Calculated properties

HfSi<sub>2</sub> [C2/c, No. 15], scandium at the hafnium position, 1 in 10; PET-OMat-S (machine-learned potential); ΔE<sub>sub</sub>: -0.08 eV
Ir<sub>2</sub>ZnGa [P4/mmm, No. 123], neutral zinc-on-gallium antisite, 32-atom cell; r2SCAN meta-GGA; average outward relaxation of the first-neighbor shell around the defect: 0.020 Å; displacement d<sub>max</sub> of the most displaced host atom: 0.026 Å